Computed values

| Crystal | Space group | Functional | Result |
|---|---|---|---|
| ScNi4In | F-43m | r2SCAN meta-GGA | plasma energy in r2SCAN 3.55 eV; resistivity at 300 K of a square wire 8 nm wide in r2SCAN 35.9 μΩ cm; phonon-limited resistivity at 77 K by Ziman's formula in r2SCAN 3.46 μΩ cm; Drude lifetime of the electrons at 300 K in r2SCAN 16.5 fs; rise of the phonon-limited resistivity with temperature at 300 K 0.367 % per K; ratio of the highest to the lowest resistivity by direction in r2SCAN 1.00 |
| Pd5BiSe2 | I4/mmm | r2SCAN meta-GGA | plasma energy in r2SCAN 4.36 eV; resistivity at 300 K of a square wire 8 nm wide in r2SCAN 37.5 μΩ cm; phonon-limited resistivity at 77 K by Ziman's formula in r2SCAN 8.87 μΩ cm; Drude lifetime of the electrons at 300 K in r2SCAN 6.3 fs; rise of the phonon-limited resistivity with temperature at 300 K in r2SCAN 0.343 % per K; ratio of the highest to the lowest resistivity by direction 6.71 |
| Sr4PdCu3 | Pmm2 | r2SCAN meta-GGA | plasma energy in r2SCAN 3.62 eV; resistivity at 300 K of a square wire 8 nm wide in r2SCAN 18.3 μΩ cm; phonon-limited resistivity at 77 K by Ziman's formula in r2SCAN 3.48 μΩ cm; Drude lifetime of the electrons at 300 K in r2SCAN 22.2 fs; rise of the phonon-limited resistivity with temperature at 300 K in r2SCAN 0.345 % per K; ratio of the highest to the lowest resistivity by direction 3.32 |
| B2 Ho1 Ni5 | Immm, No. 71 | r2SCAN meta-GGA | plasma energy in r2SCAN 4.39 eV; resistivity at 300 K of a square wire 8 nm wide in r2SCAN 18.6 μΩ cm; phonon-limited resistivity at 77 K by Ziman's formula 1.89 μΩ cm; Drude lifetime of the electrons at 300 K in r2SCAN 15.6 fs; rise of the phonon-limited resistivity with temperature at 300 K in r2SCAN 0.408 % per K; ratio of the highest to the lowest resistivity by direction in r2SCAN 2.57 |
| LaPd2In2 | P21/m | r2SCAN meta-GGA | plasma energy in r2SCAN 3.82 eV; resistivity at 300 K of a square wire 8 nm wide in r2SCAN 50.8 μΩ cm; phonon-limited resistivity at 77 K by Ziman's formula in r2SCAN 11.04 μΩ cm; Drude lifetime of the electrons at 300 K in r2SCAN 6.9 fs; rise of the phonon-limited resistivity with temperature at 300 K in r2SCAN 0.340 % per K; ratio of the highest to the lowest resistivity by direction in r2SCAN 2.22 |
| Pt1 Sc2 | Pnma, No. 62 | the bands' velocities (r2SCAN, with PBEsol's spin-orbit correction) | plasma energy in r2SCAN 1.80 eV |
| Cu4 Y1 Zn1 | P-6m2, No. 187 | r2SCAN meta-GGA | plasma energy in r2SCAN 5.95 eV; resistivity at 300 K of a square wire 8 nm wide in r2SCAN 18.1 μΩ cm; phonon-limited resistivity at 77 K by Ziman's formula in r2SCAN 3.17 μΩ cm; Drude lifetime of the electrons at 300 K in r2SCAN 8.3 fs; rise of the phonon-limited resistivity with temperature at 300 K in r2SCAN 0.350 % per K; ratio of the highest to the lowest resistivity by direction in r2SCAN 1.65 |
| Nb2 Se1 | C2/m, No. 12 | r2SCAN meta-GGA | plasma energy in r2SCAN 2.45 eV; resistivity at 300 K of a square wire 8 nm wide in r2SCAN 110.2 μΩ cm; phonon-limited resistivity at 77 K by Ziman's formula in r2SCAN 16.43 μΩ cm; Drude lifetime of the electrons at 300 K in r2SCAN 7.4 fs; rise of the phonon-limited resistivity with temperature at 300 K in r2SCAN 0.364 % per K; ratio of the highest to the lowest resistivity by direction in r2SCAN 1.58 |
| Er4GaS2 | Cmcm | r2SCAN meta-GGA | plasma energy in r2SCAN 2.55 eV; resistivity at 300 K of a square wire 8 nm wide in r2SCAN 78.5 μΩ cm; phonon-limited resistivity at 77 K by Ziman's formula 18.91 μΩ cm; Drude lifetime of the electrons at 300 K in r2SCAN 8.0 fs; rise of the phonon-limited resistivity with temperature at 300 K in r2SCAN 0.350 % per K; ratio of the highest to the lowest resistivity by direction in r2SCAN 3.15 |
| In3 Pd4 Sr2 | Cmce, No. 64 | r2SCAN meta-GGA | plasma energy in r2SCAN 3.66 eV; resistivity at 300 K of a square wire 8 nm wide in r2SCAN 48.8 μΩ cm; phonon-limited resistivity at 77 K by Ziman's formula in r2SCAN 7.25 μΩ cm; Drude lifetime of the electrons at 300 K in r2SCAN 10.8 fs; rise of the phonon-limited resistivity with temperature at 300 K in r2SCAN 0.343 % per K; ratio of the highest to the lowest resistivity by direction 1.34 |
| C2 Hf1 Nb2 | Immm, No. 71 | the bands' velocities (r2SCAN, with PBEsol's spin-orbit correction) | plasma energy in r2SCAN 4.04 eV |
| Al1 Si3 Ti2 | Amm2, No. 38 | r2SCAN meta-GGA | plasma energy in r2SCAN 3.35 eV; resistivity at 300 K of a square wire 8 nm wide in r2SCAN 29.7 μΩ cm; phonon-limited resistivity at 77 K by Ziman's formula in r2SCAN 1.43 μΩ cm; Drude lifetime of the electrons at 300 K in r2SCAN 20.9 fs; rise of the phonon-limited resistivity with temperature at 300 K 0.425 % per K; ratio of the highest to the lowest resistivity by direction in r2SCAN 2.73 |
| BiZr4Te3 | Pmmn | r2SCAN meta-GGA | plasma energy in r2SCAN 2.35 eV; resistivity at 300 K of a square wire 8 nm wide in r2SCAN 72.2 μΩ cm; phonon-limited resistivity at 77 K by Ziman's formula in r2SCAN 10.62 μΩ cm; Drude lifetime of the electrons at 300 K in r2SCAN 14.5 fs; rise of the phonon-limited resistivity with temperature at 300 K in r2SCAN 0.356 % per K; ratio of the highest to the lowest resistivity by direction in r2SCAN 3.26 |
| Ga9 Rh2 Sc3 | Immm, No. 71 | r2SCAN meta-GGA | plasma energy in r2SCAN 3.13 eV; resistivity at 300 K of a square wire 8 nm wide in r2SCAN 58.6 μΩ cm; phonon-limited resistivity at 77 K by Ziman's formula in r2SCAN 6.78 μΩ cm; Drude lifetime of the electrons at 300 K in r2SCAN 11.7 fs; rise of the phonon-limited resistivity with temperature at 300 K 0.361 % per K; ratio of the highest to the lowest resistivity by direction in r2SCAN 1.87 |
| As5 Sc6 Se1 | C2/m, No. 12 | r2SCAN meta-GGA | plasma energy in r2SCAN 3.37 eV; resistivity at 300 K of a square wire 8 nm wide in r2SCAN 55.0 μΩ cm; phonon-limited resistivity at 77 K by Ziman's formula in r2SCAN 1.58 μΩ cm; Drude lifetime of the electrons at 300 K in r2SCAN 26.6 fs; rise of the phonon-limited resistivity with temperature at 300 K in r2SCAN 0.390 % per K; ratio of the highest to the lowest resistivity by direction in r2SCAN 1.03 |
| A15 V3Sb | Pm-3n, No. 223 | the bands' velocities (r2SCAN, with PBEsol's spin-orbit correction) | plasma energy in r2SCAN 1.79 eV |
| Ni1 Pd1 Te1 | Pnma, No. 62 | r2SCAN meta-GGA | plasma energy in r2SCAN 3.66 eV; resistivity at 300 K of a square wire 8 nm wide in r2SCAN 33.3 μΩ cm; phonon-limited resistivity at 77 K by Ziman's formula in r2SCAN 5.39 μΩ cm; Drude lifetime of the electrons at 300 K 13.12 fs; rise of the phonon-limited resistivity with temperature at 300 K in r2SCAN 0.349 % per K; ratio of the highest to the lowest resistivity by direction in r2SCAN 1.87 |
| Dy1 P2 Pd8 | C2/m, No. 12 | r2SCAN meta-GGA | plasma energy in r2SCAN 3.52 eV; resistivity at 300 K of a square wire 8 nm wide in r2SCAN 48.1 μΩ cm; phonon-limited resistivity at 77 K by Ziman's formula in r2SCAN 5.21 μΩ cm; Drude lifetime of the electrons at 300 K in r2SCAN 14.1 fs; rise of the phonon-limited resistivity with temperature at 300 K 0.356 % per K; ratio of the highest to the lowest resistivity by direction in r2SCAN 1.32 |
| Ti2GaN | P63/mmc | r2SCAN meta-GGA | plasma energy in r2SCAN 3.77 eV; resistivity at 300 K of a square wire 8 nm wide in r2SCAN 34.5 μΩ cm; phonon-limited resistivity at 77 K by Ziman's formula in r2SCAN 2.10 μΩ cm; Drude lifetime of the electrons at 300 K in r2SCAN 15.7 fs; rise of the phonon-limited resistivity with temperature at 300 K in r2SCAN 0.422 % per K; ratio of the highest to the lowest resistivity by direction 1.15 |
| Au4 Mg1 Sc3 | R-3m, No. 166 | the bands' velocities (r2SCAN, with PBEsol's spin-orbit correction) | plasma energy in r2SCAN 4.23 eV |
| Ho1 Pt1 | Pnma, No. 62 | r2SCAN meta-GGA | plasma energy in r2SCAN 4.08 eV; resistivity at 300 K of a square wire 8 nm wide in r2SCAN 30.8 μΩ cm; phonon-limited resistivity at 77 K by Ziman's formula in r2SCAN 4.24 μΩ cm; Drude lifetime of the electrons at 300 K in r2SCAN 14.6 fs; rise of the phonon-limited resistivity with temperature at 300 K in r2SCAN 0.343 % per K; ratio of the highest to the lowest resistivity by direction in r2SCAN 1.90 |
| Cl1 N1 Nd2 | P63/mmc, No. 194 | r2SCAN meta-GGA | plasma energy in r2SCAN 2.67 eV; resistivity at 300 K of a square wire 8 nm wide in r2SCAN 50.4 μΩ cm; phonon-limited resistivity at 77 K by Ziman's formula in r2SCAN 4.49 μΩ cm; Drude lifetime of the electrons at 300 K in r2SCAN 20.9 fs; rise of the phonon-limited resistivity with temperature at 300 K in r2SCAN 0.385 % per K; ratio of the highest to the lowest resistivity by direction in r2SCAN 4.75 |
| As1 C2 Th2 | C2/c, No. 15 | the bands' velocities (r2SCAN, with PBEsol's spin-orbit correction) | plasma energy in r2SCAN 2.90 eV |
| Ti5B6 | Cmmm | r2SCAN meta-GGA | plasma energy in r2SCAN 3.95 eV; resistivity at 300 K of a square wire 8 nm wide in r2SCAN 14.7 μΩ cm; phonon-limited resistivity at 77 K by Ziman's formula in r2SCAN 0.67 μΩ cm; Drude lifetime of the electrons at 300 K in r2SCAN 18.6 fs; rise of the phonon-limited resistivity with temperature at 300 K 0.482 % per K; ratio of the highest to the lowest resistivity by direction in r2SCAN 3.42 |
| Na2 Pd2 Sb1 | C2/c, No. 15 | r2SCAN meta-GGA | plasma energy in r2SCAN 2.67 eV; resistivity at 300 K of a square wire 8 nm wide in r2SCAN 65.3 μΩ cm; phonon-limited resistivity at 77 K by Ziman's formula in r2SCAN 6.08 μΩ cm; Drude lifetime of the electrons at 300 K in r2SCAN 23.1 fs; rise of the phonon-limited resistivity with temperature at 300 K in r2SCAN 0.346 % per K; ratio of the highest to the lowest resistivity by direction 3.24 |
| Ho1 In2 | Cmmm, No. 65 | r2SCAN meta-GGA | plasma energy in r2SCAN 4.53 eV; resistivity at 300 K of a square wire 8 nm wide in r2SCAN 34.1 μΩ cm; phonon-limited resistivity at 77 K by Ziman's formula 4.71 μΩ cm; Drude lifetime of the electrons at 300 K in r2SCAN 10.5 fs; rise of the phonon-limited resistivity with temperature at 300 K in r2SCAN 0.344 % per K; ratio of the highest to the lowest resistivity by direction in r2SCAN 1.64 |
| Ca1 Ge2 Li1 Ni2 | P-3m1, No. 164 | r2SCAN meta-GGA | plasma energy in r2SCAN 4.63 eV; resistivity at 300 K of a square wire 8 nm wide in r2SCAN 20.0 μΩ cm; phonon-limited resistivity at 77 K by Ziman's formula in r2SCAN 2.48 μΩ cm; Drude lifetime of the electrons at 300 K in r2SCAN 14.6 fs; rise of the phonon-limited resistivity with temperature at 300 K in r2SCAN 0.365 % per K; ratio of the highest to the lowest resistivity by direction 9.67 |
| PaN (protactinium nitride) | Fm-3m, No. 225 | the bands' velocities (r2SCAN, with PBEsol's spin-orbit correction) | plasma energy in r2SCAN 4.22 eV |
| C1 Si1 V2 | P63/mmc, No. 194 | r2SCAN meta-GGA | plasma energy in r2SCAN 3.47 eV; resistivity at 300 K of a square wire 8 nm wide in r2SCAN 41.7 μΩ cm; phonon-limited resistivity at 77 K by Ziman's formula in r2SCAN 1.51 μΩ cm; Drude lifetime of the electrons at 300 K in r2SCAN 18.3 fs; rise of the phonon-limited resistivity with temperature at 300 K 0.466 % per K; ratio of the highest to the lowest resistivity by direction in r2SCAN 1.10 |
| Hf1 Pd5 | Cmmm, No. 65 | r2SCAN meta-GGA | plasma energy in r2SCAN 4.29 eV; resistivity at 300 K of a square wire 8 nm wide in r2SCAN 27.7 μΩ cm; phonon-limited resistivity at 77 K by Ziman's formula 1.08 μΩ cm; Drude lifetime of the electrons at 300 K in r2SCAN 41.5 fs; rise of the phonon-limited resistivity with temperature at 300 K in r2SCAN 0.356 % per K; ratio of the highest to the lowest resistivity by direction in r2SCAN 1.48 |
| La1 Se4 Y3 | P63/mmc, No. 194 | r2SCAN meta-GGA | plasma energy in r2SCAN 3.44 eV; resistivity at 300 K of a square wire 8 nm wide in r2SCAN 60.5 μΩ cm; phonon-limited resistivity at 77 K by Ziman's formula 14.14 μΩ cm; Drude lifetime of the electrons at 300 K in r2SCAN 5.9 fs; rise of the phonon-limited resistivity with temperature at 300 K in r2SCAN 0.346 % per K; ratio of the highest to the lowest resistivity by direction in r2SCAN 1.96 |
| Ag1 I2 | C2/m, No. 12 | the bands' velocities (r2SCAN, with PBEsol's spin-orbit correction) | plasma energy in r2SCAN 3.30 eV |